Calculated properties

Compound; Space group; Method; Remark; Highest-frequency Γ mode without LO–TO splitting [1/cm]
Si5CGe4; R3m; PET-OMAD-S (machine-learned potential); without LO-TO splitting; 631
ordered InTe0.5Se0.5; R3m, no. 160; r2SCAN+D3(BJ); without LO-TO splitting; 214
CdHgSTe; R3m; PBEsol; without LO-TO splitting; 259
SnGe4Si; Imm2, no. 44; PET-OMat-S (machine-learned potential); without LO-TO splitting; 351